Computed values

PBEsol gives ZnGa2ZrN4 (R3m) a formation energy of -0.8 eV atom⁻¹. r²SCAN+rVV10 gives BaHfSe3 (Pnma) a mean atomic volume of 28 A^3/atom. r2SCAN gives Nb2AlSb3 (P-4m2) a mean atomic volume of 20 A^3/atom. PET-MAD, harmonic (on a structure that the potential relaxed and DFT didn't) predicts that cubic antiperovskite Sr3SbN (element: Sr) has a lowest zone-center optical phonon frequency (MLIP, imaginary shown as negative) of 80 cm^-1, a maximum phonon frequency at Γ from a machine-learned interatomic potential (no NAC) of 252 cm^-1, a lowest phonon frequency at cell-doubling wavevectors from a machine-learning potential (negative if imaginary) of 25 cm^-1, a largest imaginary phonon frequency from a machine-learning potential (given as negative, 0 if none) of 0 cm^-1, a phonon ω_max (MLIP) of 434 cm^-1 and an average vibrational frequency calculated with a machine-learned force field of 147 cm^-1. PBE predicts that Li2NiIn (F-43m) has a formation energy of -0.2 eV atom⁻¹. r²SCAN, of the electrons alone, at long wavelengths gives RbNbWO6 (Imma) a refractive index (RI) of 2.240 and a birefringence Δn of 0.008. r²SCAN, of the electrons alone, at long wavelengths gives Na2PtTe2 (Immm) a birefringence Δn of 1.259 and a refractive index (RI) of 2.853. PBEsol gives NaPtSb (F-43m) a density ρ of 8.76 g/cm³ and a DOS(EF) of 0.54 per eV per atom. anisotropic Eliashberg theory in PBEsol gives La3AcTe2 (I4mm) a superconducting critical temperature Tc (anisotropic Migdal–Eliashberg) of 4.3 K. r²SCAN+rVV10 predicts that Sr2IrNbO6 (I4/m) has a wavenumber of the softest optical phonon of -41 cm^-1 and a highest phonon frequency at Γ with the non-analytical term correction of 825 cm^-1. In experiments on Cu6SnWS8 (F-43m), the density is 4.88 g/cm³ (kiddcreekite, calculated from X-ray cell). r2SCAN gives Cu6SnWS8 (F-43m) a density ρ of 4.95 g/cm³, an energy relative to competing phases of -20 meV per atom and a cohesive energy per atom of 4.13 eV atom⁻¹. r²SCAN with independent particles and r²SCAN's gap, where absorption reaches 1 per μm gives Li2CeN2 (P-3m1) (remark: by direct transitions alone, 0.32 eV above the indirect gap) an absorption onset (α = 1 μm⁻¹) of 1.76 eV. r2SCAN gives Rb2Pd2TlBi (Pm) a ρ(300 K) for 8 nm × 8 nm wire from r2SCAN of 67.9 μΩ cm. r2SCAN predicts that rock-salt CaSe (Fm-3m) has a maximum eigenvalue of the hole effective-mass tensor of 0.773 m_0 and a splitting between the top two valence bands at the VBM of 0.00 eV. r²SCAN+rVV10 gives MoPo2Te2 (P-6m2) a net transport spin polarization along the majority-spin direction of 0.0 %, a √⟨v_F²⟩ of 6.34 10⁵ m/s, a smallest principal plasma frequency of 1.47 eV, a resistivity–mean free path product of 20.2 10⁻¹⁶ Ω m², a product of bulk resistivity and mean free path along the most favourable axis of 15.1 10⁻¹⁶ Ω m² and a ρ0λ along the worst transport axis of 61.7 10⁻¹⁶ Ω m². r2SCAN predicts that BaCrSe2 (Cmcm) has a maximum local magnetic moment of 3.32 μ_B, a magnetisation μ0M of 0.00 T and an energetic preference for ferromagnetism over the lowest-lying alternative ordering of -191.8 meV per magnetic atom. PBEsol gives ScCoAl4Si (P4/mmm) an electrical resistivity of a square nanowire 8 nm wide at 300 K of 21.0 μΩ cm. r2SCAN gives Chevrel-phase KMo6S8 a maximum local magnetic moment of 0.12 μ_B and a Fermi-level spin polarization magnitude of 40 %. DD-r²SCANH gives NaHCl2 (C2/m) a calculated energy gap of 9.1 eV. HSE06 gives PbGe3Se4 (R3m) a calculated energy gap of 0.6 eV. r2SCAN predicts that Ba5O4(O2) (I4mm) has a formation energy of -2.6 eV atom⁻¹. r2SCAN gives rocksalt zirconium carbide a magnetization M of 0.0 Bohr magnetons per atom. PBEsol predicts that BaTaNbO6 (P-6) has a mean atomic volume of 15 A^3/atom. HSE06 predicts that AsOBr (P2_1) has a calculated lowest direct bandgap of 4.36 eV.